Crystal & Space group & Method & Remark & ΔEf [eV atom⁻¹] & expt. \\
\hline
MgY3N & Pmmm & WC & doubtful: it includes the strain energy of another functional's geometry & -0.8 & - \\
V2C & R-3m & r2SCAN+rVV10 & - & -0.5 & V2C (phase not stated): formation enthalpy = -147.5 kJ/mol, or -0.5096 eV/atom (298 K) \\
Nb2S5 & C2/m & DFT-LDA & doubtful: it includes the strain energy of another functional's geometry & -0.7 & - \\
K2PbSnBi2 & P3m1 & r2SCAN meta-GGA & - & -0.4 & - \\
RbCO3 & R-3c & DFT-LDA & doubtful: it includes the strain energy of another functional's geometry & -1.5 & - \\
Mg2Zn3SeTe4 & R3m & DFT-LDA & doubtful: it includes the strain energy of another functional's geometry & -0.5 & - \\
SrCaMgAs2 & Cmc21 & r2SCAN meta-GGA & - & -1.3 & - \\
Zn6PbS6Se & R3m & WC & - & -0.7 & - \\
SnO2 & Pnma & r2SCAN meta-GGA & - & -1.7 & SnO2 (tetragonal, P42/mnm): formation enthalpy = -580.7 kJ/mol (298 K) \\
PdAuIn4 & P4/mmm & PET-OMat-S (machine-learned potential) & - & -0.3 & - \\
LiAgTe & P-6m2 & DFT-LDA & - & -0.3 & - \\
W2O3 & R-3c & HSE06 hybrid DFT & - & -1.5 & - \\
BaCaAu2Sb2 & P-3m1 & PET-MAD-S 1.6 (machine-learned potential) & - & -1.0 & - \\
CaMg7O8 & P3m1 & DFT (PBEsol) & - & -2.7 & - \\
TaPt & P4/nmm & PET-OMat-S (machine-learned potential) & - & -0.6 & - \\
LuZnGa2 & P4/mmm & mBEEF & - & -0.5 & - \\